Computed values

bare wurtzite ZnO(10-10), ordered monolayer of the carboxylic acid C11H5F17O2 (R-COOH → RCOO* + H*, R = 1H,1H,2H,2H-perfluorodecyl, H* on a surface anion), surface density 1.99 molecules per nm², 1 in each cell by rev-vdW-DF2 (remark: this kind of calculation missed its lab check; such tilts were far too large) => tilt of the tails from the surface normal 63 degrees
bare β-Ga2O3(010), ordered monolayer of the phosphonic acid C4H11O3P (R-PO(OH)2 → RPO3H* + H*, R = butyl, H* on a surface anion), 1.46 molecules per nm², 1 per cell by rev-vdW-DF2 (remark: this kind of calculation missed its lab check; such tilts were far too large; protons moved, so the layer isn't quite the equation's product) => tilt of the tails from the surface normal 101 degrees
hydroxylated (001) surface of monoclinic HfO2, with 7.6 bridging OH per square nanometre, ordered monolayer of the silanetriol C8H20O3Si (O-H* + R-Si(OH)3 → O-Si(OH)2R* + H2O, R = octyl), surface density 3.79 molecules per nm², 1 in each cell by rev-vdW-DF2 (remark: this kind of calculation missed its lab check; such tilts were far too large; the silanes aren't cross-linked) => tilt of the tails from the surface normal 49 degrees
clean alpha-Al2O3 (1-102), ordered monolayer of the carboxylic acid C11H5F17O2 (R-COOH → RCOO* + H*, R = 1H,1H,2H,2H-perfluorodecyl, H* on a surface anion), surface density 2.05 molecules per nm², 1 in each cell by rev-vdW-DF2 (remark: this kind of calculation missed its lab check; such tilts were far too large) => tilt of the tails from the surface normal 61 degrees